Simulation summary

GGA-PBEsol run on Mn2ZnAl in P4/mmm, under uniaxial strain of +1.6% in the [001] direction finished: near-Fermi-level density of states (DOS, window half-width ≈ 0.2 eV) = 0.686 states/eV per atom, mean Fermi velocity ⟨v_F⟩ = 3.768 10⁵ m/s, spin polarisation near the Fermi level = -44.72 %, largest local magnetic moment (spin contribution) = 2.468 μB, strain energy = 0.906 meV atom⁻¹, tension-positive uniaxial stress = 1.685 GPa